Simulation summary

compound, system, theory, remark, result
Si-O bond-breaking step in wet etching of low-k OSG (modeled by the Si(OSiH3)2(CH3)-OSiH3 cluster) by H3PO4 plus H3O⁺ in water, "3 further explicit waters, etchant at 1 mol/L, its parts already together, direct path with no adduct", PBE0-D3(BJ)/SMD//B3LYP-D4, this method missed its lab check; the change with temperature is unreliable, per-bond log10 TST rate (rate in s⁻¹) for 1 M preassociated etchant at T = 80 °C 0.7; per-bond log10 TST rate (rate in s⁻¹) for 1 M preassociated etchant at T = 160 °C 1.1
corundum (Al2O3), "Si–Si complex (Si_Al–Si_Al), charge -2, atom: O with 1 Si at 1.64 Å and 2 Al at 1.84 to 1.85 Å, 1.6 Å from the defect", PBEsol ΔSCF on r²SCAN geometries, such values missed their lab check, ΔBE(O 1s) vs. defect-free bulk -0.23 eV